First-principles data

* the reaction H2* → 2 H* on Ir(111) precovered with 7.8 F per nm², 1.03 nm² cell: optB88-vdW//rev-vdW-DF2 (remark: the same calculation in rev-vdW-DF2 missed its lab check on clean surfaces' barriers; it binds differently on the clean surface; the clean surface's value is doubtful) transition-state energy relative to that on the clean surface, both referenced to the gas phase -0.58 eV
* Cl⁻ + CO⁺ ion-pair channel of gas-phase ClCO under electron impact: B2GP-PLYP-D3(BJ)//ωB97X-D3(BJ) (remark: not checked against measurements) reaction threshold energy from thermochemistry at 0 K 10.83 eV
* the gas-phase dissociation SnMeEt⁻ → SnMe + C2H5⁻: ωB97M-V//ωB97X-D3(BJ) (remark: not checked against measurements) fragmentation energy at 0 K 3.15 eV
* clean Mo(110) surface, reaction [CH3S]* + MoO2Cl2 → Cl* + [CH3S]MoO2Cl at a full inhibitor layer of methanethiol (bound by MeSH → CH3S* + ½ H2; 7.8 per nm²), less one molecule per cell,, 1.54 nm² of surface per supercell: rev-vdW-DF2//r²SCAN+rVV10 (remark: not checked against measurements) ΔE, separated reactants → separated products 0.54 eV
* Si on C's site near the interface of SiO2 on 4H-SiC(11-20), 0.3 Å into the 4H-SiC from interface 2, at a site bonded to 1 O + 3 Si: r2SCAN (remark: one site in one model; includes a wider rearrangement of the stack; its depth differs with its charge; the same calculation in HSE06 missed its lab check) +2/+1 trap level above the valence band edge of 4H-SiC 0.66 eV
* monoclinic ZrO2 (P21/c) alloyed with Si at 18.8% of the metal sites, fully relaxed Zr26Si6O64 supercell, one special quasi-random structure: r²SCAN+rVV10 (remark: the monoclinic phase is strongly distorted; a more distorted form of the stress-free monoclinic phase is lower) effective coordination of Si atoms 4.8, mean bond length around Si 1.744 Å, effective coordination of Zr atoms 6.2, mean bond length around Zr 2.117 Å, effective coordination of O atoms 2.6, mean bond length around O 1.984 Å
* single N-for-O substitution in a low-density model of amorphous InGaZnO4 at 5.24 g/cm³, threefold O site in the pristine host, with Ga at 1.87 Å and In at 2.11 and 2.15 Å: r2SCAN (remark: a learned potential made the glass; not checked against measurements, and a related check on crystals missed; the RPA puts such levels lower in energy; one site in one model) (+/-) thermodynamic transition level below the conduction band edge 0.95 eV
* cubic diamond (C), germanium-vacancy complex (V_C–Ge_C), lowest-energy configuration for each charge state: HSE06 ΔE^f (q = 0, hydrostatic, ΔV/V_0 = -1.5%) 230 meV, ΔE^f (q = 0, hydrostatic, ΔV/V_0 = +1.5%) -230 meV, strain-induced change in formation energy of the defect in charge state 0, most favourable orientation, (001) biaxial strain of -2% 506 meV, strain-induced change in formation energy of the defect in charge state 0, most favourable orientation, (001) biaxial strain of +2% -569 meV, change in defect formation energy at -1% strain under uniaxial stress along [110] for charge state 0, most favorable orientation -16 meV, change in defect formation energy at +1% strain under uniaxial stress along [110] for charge state 0, most favorable orientation -282 meV